Compound  Symmetry  Case  Method  Remark  E_vac − EF [eV]
In2Te3(0001) surface  No. 167  13.3 Å film  TASK  doubtful  5.7
NbCoB2  Pnma  (010) surface, 7.9 Å film  LDA  -  4.6
RuIr4(10-11) surface  No. 166  7.0 Å film  r2SCAN  -  5.2
Pd3Ag4  Immm  (010) surface, 4.0 Å film  PBEsol  doubtful  4.8
Ti3CrRu4(110) surface  No. 123  10.7 Å film  PBEsol  doubtful  4.6
RuRhAl2(110) surface  No. 225  8.4 Å film  r2SCAN  -  4.7
Sc2FeCo3  -  (10-10)-oriented slab, about 8 Å thick (on the ordered crystal's own axes), with Nb for the outermost Sc  PBEsol  -  4.4
HfPt2Au  -  (110)-oriented slab, about 12 Å thick, with Cu for the outermost Au  r2SCAN  -  4.5
Ti4CrGe3(101) surface  No. 140  6.6 Å film  r2SCAN  doubtful  4.0
BaCaZn  -  (100) film, about 14 Å thick (on the ordered crystal's own axes), with Cd for the outermost Ca  PBEsol  -  2.8
MoPt2(001) surface  No. 71  12.4 Å film  LDA  -  5.5
SrAgAl2Si(010) surface  No. 44  4.4 Å film  r²SCAN+SOC  -  3.5
PtPd3Cu3(10-11) surface  No. 148  11.0 Å film  HSE06  -  5.0
Ca2Pd4InSn  -  (10-10)-oriented slab, about 8 Å thick  HSE12s  -  3.4
SrPtAuSn2  -  (100)-oriented slab, about 9 Å thick (on the ordered crystal's own axes), with In for the outermost Sn  r2SCAN  -  3.8
CaScBi2(11-20) surface  No. 166  12.7 Å film  r2SCAN  -  4.4